DFT results

Q: What does PBEsol give for MnFe₃Co (space group I4mm) (remark: doubtful)?
A: The density of states within about 0.2 eV of the Fermi level is 0.858 states/eV per atom and the spin polarisation near the Fermi level is 28.67 %.

Task: estimate the PBEsol result for Ni₃AgSb₂Bi (space group Cm) (+1.5% uniaxial deformation along [001], cell otherwise fixed).
Answer: density of states within about 0.2 eV of the Fermi level 0.469 states/eV per atom, energy relative to the unstrained cell 2.108 meV/atom and uniaxial stress, positive in tension 2.497 GPa

Q: What does optB86b-vdW give for SnReS4 (space group P3m1)?
A: The density of states within about 0.2 eV of the Fermi level is 0.342 states/eV per atom.

Q: What does r²SCAN-L give for Mo₄GaGeC₂ (space group P6̄m2)?
A: The density of states within about 0.2 eV of the Fermi level is 0.553 states/eV per atom.